First-principles data

an O vacancy in amorphous In-Hf oxide (In:Hf = 5:1), mean over 5 sites with 3 In around the O site; HSE06 (remark: a learned potential made the glass; not checked against measurements); lowest single-hop barrier, charge +2, vacancy moving 0.43 eV
interstitial O in amorphous InGaZnO4 of low density (5.53 g/cm³), mean over sites; HSE06 (remark: a learned potential made the glass; not checked against measurements; it may sooner change its charge at most sites; a lower hop is often missed); lowest single-hop barrier (charge 0, the O-O bond passes to another pair of O) 1.55 eV